Task: estimate the DFT (r2SCAN) result for a vacancy–H defect pair (V_{Zn}–Hᵢ) in ZnGaInO₄ (space group P2/m) (Ga and Zn ordered in rows, charge -1, Cs symmetry, atom: the defect's H, with 1 O as neighbours).
Answer: highest single-atom vibrational wavenumber with all other atoms frozen 3427 cm⁻¹, second-highest vibrational wavenumber from the single-atom partial Hessian (all other atoms frozen) 769 cm⁻¹ and Einstein wavenumber along the softest principal axis (all other atoms fixed) 713 cm⁻¹

Q: What does RPBE//rev-vdW-DF2 give for CH₂NH adsorbed on θ-CuAl₂(001) with Al termination (remark: the same calculation in rev-vdW-DF2 missed its lab check on binding energies)?
A: The Gibbs free energy change on adsorption (harmonic) at 200 °C and 10 Pa is -0.53 eV, the Gibbs free energy change on adsorption (harmonic) at 300 °C and 10 Pa is -0.25 eV and the Gibbs free energy change on adsorption (harmonic) at 400 °C and 10 Pa is 0.02 eV.

Q: What does rev-vdW-DF2 give for adsorbed HCOOH on clean NiAl(110) (molecularly adsorbed at 1.08 per nm²) (remark: the same calculation in r2SCAN+rVV10 missed its lab check)?
A: The ΔE_ads (negative means binding) is -0.74 eV.

Q: What does DD-PBE0 + transition-state theory with r²SCAN prefactors give for an O vacancy holding one H in amorphous In-Ga-Zn oxide (In:Ga:Zn = 1:3:6) (mean over sites) (remark: a learned potential made the glass; not checked against measurements)?
A: The log10 rate constant (s⁻¹) at 100 °C for transfer of H from metal to oxygen forming OH, lowest-barrier path, charge state +1 is -3.6, the log10 rate constant (s⁻¹) at 250 °C for transfer of H from metal to oxygen forming OH, lowest-barrier path, charge state +1 is 1.1 and the log10 rate constant (s⁻¹) at 400 °C for transfer of H from metal to oxygen forming OH, lowest-barrier path, charge state +1 is 3.8.

Task: estimate the rev-vdW-DF2 on r²SCAN+rVV10 geometries result for the reaction Si-N + H2S → Si-SH + H-N of one molecule with one Si-N bond in hydrogenated amorphous silicon carbonitride (SiCN:H) with 39% H (modelled as Si36N22C28H54) (at the bond with the lowest transition state found) (remark: barely checked against measurements; the glass is a bond-switching model; probably about 0.2 eV too low, to judge by coupled cluster on molecules; not counting bonds whose product is barely a minimum; the attacked bond doesn't fully break; a higher saddle may lie on the way).
Answer: ETS − E(lowest state of the molecule beside the bond) 0.54 eV

Task: estimate the ωB97M-V//PBE0-D3(BJ) result for the gas-phase reaction BF3 + H2O → BF2(OH) + HF (remark: not checked against measurements; the barrier from the reactants' complex may be much higher).
Answer: enthalpy of activation at 298 K (one step, relative to separated reactants) 61.5 kJ mol⁻¹, GTS − ΣG(separated reactants) at 298 K and 1 bar, one step 104 kJ mol⁻¹, GTS − ΣG(separated reactants) at 500 K and 1 bar, one step 132 kJ mol⁻¹ and GTS − ΣG(separated reactants) at 700 K and 1 bar, one step 161 kJ mol⁻¹

Q: What does PBEsol ΔSCF on HSE06 geometries give for a Hf atom (bonded to 7 O at 2.07 to 2.26 Å; 5.2 Å into the amorphous HfO2 from the interface at the N face (000-1) of GaN) in a stack of HfO2 on GaN(0001) (remark: atoms' shifts narrowly missed their lab check; one small model of the interface; the frozen core made Hf's shifts 21% too large in test molecules)?
A: The Hf 4f BE shift (reference: mean peak position inside the amorphous HfO₂ film) is 0.14 eV, the Hf 4f binding-energy shift in the initial-state approximation, referenced to the mean line inside the amorphous HfO₂ layer is 0.12 eV and the Hf 4f final-state shift vs. the mean BE inside the a-HfO₂ layer is 0.02 eV.

Q: What does r²SCAN on HSE06 geometries give for C at an interstitial site (Cᵢ) in zinc blende Si₀.₅Ge₀.₅ (an ordered alloy, charge -1, spin 1/2, about Cs symmetry, nucleus: Ge with 1 C at 1.88 Å and 2 Si at 2.32 Å, with the most spin)?
A: The Voronoi atomic spin population ρ is 0.415 electrons.

Q: What does DFT (PBEsol) give for the band of the O-H stretch of OH bonded to Si (one mode per cell) at the reacting site after the step H2O(g) → OH* + H* (at the two atoms of one dimer (bare Si and bare Si)) on clean Si(001)-2×1 (2.4 nm² cell) (remark: the product may have lower forms)?
A: The average interatomic distance in the bonds that stretch is 0.973 Å.

Q: What does HSE06-D3(BJ)//r²SCAN+rVV10 give for the reaction La(acnac)* + 2 F* → La vacancy + LaF2(acnac)(g) (acnac = 4-iminopent-2-en-2-olate) at a top La atom (originally bonded to 9 F) on LaF₃ (0001) (A = 1.33 nm² per surface cell) (remark: not checked against measurements)?
A: The etch product desorption energy is 5.70 eV.

Task: estimate the transition-state theory on rev-vdW-DF2//r²SCAN+rVV10 result for the reaction O-Ru(EtCp)* + N2H4 → O-Ru(NHNH2)* + EtCpH (co-reactant's ligand exchange; following O-H* + Ru(EtCp)(dmpd) → O-Ru(EtCp)* + Hdmpd; the grafted Ru is bonded to one O and one OH of the surface; dmpd = 2,4-dimethylpentadienyl) on α-cristobalite SiO2(101) with 4.9 single silanols per nm² (1.63 nm² cell) (remark: r2SCAN+rVV10 missed its lab check on barriers; a spin crossing wasn't calculated; the products lie above the transition state; the reference surface relaxed to a lower form).
Answer: log10(k/s⁻¹) from the adsorbed state at 100 °C -6.7, log10(k/s⁻¹) from the adsorbed state at 200 °C -2.7, log10(k/s⁻¹) from the adsorbed state at 300 °C -0.1 and log10(k/s⁻¹) from the adsorbed state at 400 °C 1.8

Task: estimate the r²SCAN+rVV10 result for a w-Al₀.₆₇Sc₀.₃₃N(0001) capacitor (Al(111) electrodes, shorted, V = 0) (8 cation planes thick, ordered alloy with zigzag chains of the rarer cation, fcc Al strained to fit the film, abrupt single-domain model, with 1 N added for each outermost cation at its top interface, polarized toward the top interface) (remark: not checked against measurements; an electrode reconstructed; an electrode reconstructed in the reference capacitor; includes any change in the interface's reconstruction).
Answer: nitrogen addition energy measured from the stoichiometric interface, with an uncorrected N₂ reference at 0 K -2.53 eV per N added

Task: estimate the r²SCAN-D4//PBE0-D3(BJ) result for the gas-phase reaction Li(OiPr) → Li(OH) + propene (remark: not checked against measurements).
Answer: reaction enthalpy change, ΔH_rxn (298 K) 69.7 kJ mol⁻¹

Task: estimate the LAK with a full core hole on r²SCAN geometries result for an O atom (neighbours Ga at 1.86 Å (which has 4 O), In at 2.10 Å (6 O), In at 2.11 Å (6 O)) in amorphous oxide with a metal composition of In:Ga:Zn = 4:2:3 (1 eV broadening applied, energies calibrated with the experimental ZnO peak, for defect-free quenched realization 3 after reorganising to a lower-energy structure) (remark: such values missed their lab check; a learned potential made the glass).
Answer: O K-edge absorption onset at a cross section of 0.25 Mb 531.63 eV, E_centroid (O K-edge XAS, 528–548 eV) 538.36 eV, photon energy of the 1st of 3 absorption maxima at the oxygen K edge 533.4 eV, O K-edge XAS peak position (peak 2 of 3) 536.8 eV and E_peak (O K-edge absorption, peak 3 of 3) 538.9 eV

Q: What does rev-vdW-DF2//PBE0-D3(BJ) give for the gas-phase reaction Cu4Cl4 → 4 CuCl (remark: not checked against measurements)?
A: The ΔH_diss(298 K) is 741.4 kJ mol⁻¹.

Q: What does DFT (PBEsol) give for monolayer WSe₂ with an adsorbed Ta_4 cluster (without surface reaction) (remark: the same calculation in r2SCAN+rVV10 missed its lab check)?
A: The energy of the heaped or upright form less the flat-lying form is -1.14 eV.

Task: estimate the HSE06 on r²SCAN+rVV10 geometries result for a Pca2_1 HfO₂ (111) slab in vacuum (3 cation layers) (polar direction c, at the film's own equilibrium in-plane lattice, areas of the bulk-truncated cell, no surface passivation) (remark: not checked against measurements; the k-mesh can miss a band edge).
Answer: ionisation potential at the positive polar surface 6.73 eV, ionisation potential at the negatively polarised face 8.21 eV, electron affinity (EA) on the face with positive polarisation charge 1.76 eV, electron affinity (negative polarization face) 3.23 eV and calculated band gap (counting any surface states) 4.97 eV

Q: What does r²SCAN+rVV10 give for a stack of α-In2Se3-type Ga2Se3 (fourfold side down), α-In2Se3-type Ga2Se3 (fourfold side up) and α-In2Se3-type Ga2Se3 (fourfold side up) (bottom to top) in AbBcA BaCcB CbAaC stacking (stacking sequence read from the bottom up, capital letters denote anions) (remark: not checked against measurements)?
A: The valence-band maximum (VBM) aligned to the vacuum above the slab (at a fraction 0.32 of the Γ→M line) is -3.833 eV, the fraction of the VBM probability density in layer 1 from the bottom is 70 %, the fraction of the VBM probability density in layer 2 from the bottom is 30 %, the fraction of the VBM probability density in layer 3 from the bottom is 0.00 %, the conduction band minimum at M relative to the top vacuum level is -3.638 eV and the fraction of the CBM state localized on layer 1 from the bottom is 0.00 %.

Q: What does RPBE//rev-vdW-DF2 give for the reaction Ru(chd)(CO)3* → Ru(chd)(CO)2* + CO* on Ru/Si-terminated CsCl-type RuSi(110) precovered with 12.9 Si per nm² (1.7 nm² cell, chd: 1,3-cyclohexadiene) (remark: the clean surface's value is doubtful; it binds differently on the clean surface)?
A: The transition-state destabilisation relative to the clean surface, both energies referenced to the gas (positive = less stable) is 1.14 eV.

Task: estimate the transition-state theory on RPBE with r²SCAN+rVV10's prefactor result for a single Al adatom on Al(111) with In in a quarter of its top layer (remark: not checked against measurements; the added element's arrangement is assumed; the prefactor is assumed, and may be tenfold off).
Answer: kex per path, adatom ↔ surface atom (T = 25 °C) 2800 s⁻¹, kex per path, adatom ↔ surface atom (T = 100 °C) 170000 s⁻¹, kex per path, adatom ↔ surface atom (T = 250 °C) 1.9e+07 s⁻¹ and kex per path, adatom ↔ surface atom (T = 400 °C) 2.6e+08 s⁻¹

Task: estimate the hybrid DFT (HSE06) result for Y migration by the vacancy mechanism in bixbyite In2O3 (space group Ia-3) (path: the lowest for long-range travel, on In's site, paired with a vacancy of In, charge -3) (remark: a rival form or path lies close; not checked against measurements).
Answer: lowest principal component of the activation elastic dipole tensor, transition state minus the orientation average of the ground state (positive if the crystal expands) -10.6 eV, second-largest eigenvalue of the migration dipole tensor P_sad − ⟨Pgs⟩, ground state averaged over its orientations, positive sign for dilation 0.5 eV and largest principal value of the saddle-point elastic dipole tensor relative to the orientationally averaged ground-state dipole tensor (positive for lattice expansion) 9.4 eV

Q: What does DFT (PBEsol) give for Ruddlesden-Popper Sr4Ti3O10 with 1 Hf for Ti in 2 formula units (stress-free, space group C2/m, the ideal Ruddlesden-Popper cell's axes a ≤ b) (remark: the same calculation in r2SCAN+rVV10 missed its lab check)?
A: The soft-mode frequency along the a axis is 70 cm⁻¹, the soft-mode frequency ωs in the b direction is 70 cm⁻¹, the polar soft-mode frequency ωSM along c is 121 cm⁻¹, the relative contribution of the soft mode to the lattice dielectric constant along a is 0.22, the soft-mode share of the b-axis lattice permittivity is 0.26 and the fractional soft-mode contribution to ε_ion along c is 0.23.

Q: What does PBE0-D3(BJ)//ωB97X-D3(BJ) give for the gas-phase ion-pair formation e⁻ + PPhCl2 → PPhCl⁺ + Cl⁻ + e⁻ (remark: not checked against measurements)?
A: The thermodynamic threshold (T = 0 K) is 7.23 eV.

Q: What does r²SCAN+rVV10//rev-vdW-DF2 give for the reaction SiF2CH3* → SiFCH3* + F* on Si-terminated TaSi2(10-12) (remark: not checked against measurements)?
A: The ΔEr (each adsorbed species calculated separately) is 0.38 eV.